Computed values

We ran r²SCAN on HSE06 geometries on Ca on Al's site next to Zr on Al's site in alpha-Al2O3 (R-3c) (charge +1, spin 1/2, about C1 symmetry, nucleus: Al with 6 O at 1.85 to 1.98 Å, 1.87 Å from the atom with the most spin) (remark: the sign means little, as η is near 1) and found that its ²⁷Al quadrupolar coupling constant is 1.29 MHz. When carbon on the nitrogen site next to zirconium on the aluminum site in aluminium nitride (charge +1, spin 1/2, about C3v symmetry, nucleus: Al with 4 N at 1.89 to 1.90 Å, 2.87 Å from the atom with the most spin) is calculated with DD-PBE0 on HSE06 geometries, the ²⁷Al quadrupolar coupling constant is 1.75 MHz and the N↑ − N↓ in the atom's Voronoi cell is -0.001 electrons. When aluminum on the silicon site next to magnesium on the silicon site in 4H-carborundum (4H polytype, charge -1, spin 1, on the hexagonal site of Si and the quasi-cubic site of Si, about Cs symmetry, nucleus: Al with 4 C at 1.96 to 1.99 Å, part of the defect, 1.96 Å from the atom with the most spin) is calculated with HSE06 hybrid DFT, the ²⁷Al quadrupolar coupling constant is 4.58 MHz, the nuclear quadrupole coupling asymmetry η is 0.12, the N↑ − N↓ in the atom's Voronoi cell is 0.011 electrons, the local s-channel spin population (PAW-sphere projection) is -0.003 electrons, the PAW-sphere p spin population of the atom is 0.002 electrons and the d-orbital spin population in the atom's PAW sphere is 0.008 electrons. We ran r²SCAN on HSE06 geometries on aluminum on the silicon site next to the lithium interstitial in low quartz (silicon(IV) oxide) (charge +1, spin 1/2, about C1 symmetry, nucleus: Al with 4 O at 1.67 to 1.82 Å and 1 Li at 2.58 Å, part of the defect, 1.82 Å from the atom with the most spin) (remark: HSE06, which gave the structure, may spread the hole too far) and found that its ²⁷Al quadrupolar coupling constant is -11.3 MHz and its N↑ − N↓ in the atom's Voronoi cell is -0.009 electrons. We ran r²SCAN on HSE06 geometries on Al on Hf's site next to Al on Hf's site in monoclinic HfO2 (P21/c) (charge -1, spin 1/2, about C1 symmetry, nucleus: Al with 4 O at 1.84 to 1.88 Å, part of the defect, 2.62 Å from the atom with the most spin) (remark: this charge is never the stable one) and found that its ²⁷Al quadrupolar coupling constant is 9.65 MHz and its N↑ − N↓ in the atom's Voronoi cell is -0.006 electrons.